Calculated properties

| Formula | System | Method | Remark | Adsorption energy of the pre-reaction complex (negative if exothermic) [eV] | Product energy relative to the separated reactants [eV] |
|---|---|---|---|---|---|
| (101) face of α-cristobalite SiO2 carrying 4.9 NH2 per nm² | etch step (*O)3SiF + HF(g) → (*O)2SiF2 + *OH (HF breaking the Si-O back bond), A_cell = 1.63 nm² | HSE06-D3(BJ)//r2SCAN+rVV10 with a ωB97M-V cluster correction | not checked against measurements; the surface is metastable, as it has a lower form | -0.63 | 0.18 |